Calculated properties

* amorphous SiO2 with 4.1 OH/nm², reaction O-[C4H12NSi]* + RuCp2 → O-Ru(C5H5)* + [C4H12NSi]C5H5 (RuCp2 = bis(cyclopentadienyl)ruthenium) at a full inhibitor layer of bis(dimethylamino)dimethylsilane (bound by SiMe2(NMe2)2 + H* → SiC4H12N* + C2H7N; 2.1 per nm²), 10 Pa gas pressure, 1.45 nm² cell: transition-state theory on ωB97M-V//r2SCAN+rVV10 (remark: not checked against measurements; a higher saddle may lie on the way; from a constrained structure, not a true saddle; one patch of a glass that a learned potential made; the slab has a lower form; with estimated vibrations) log10 of the net rate per site in s⁻¹ at 150 °C, ignoring competing reactions -42.4, log10 of the net rate per site in s⁻¹ at 250 °C, ignoring competing reactions -34.4, log10 of the net rate per site in s⁻¹ at 350 °C, ignoring competing reactions -29.0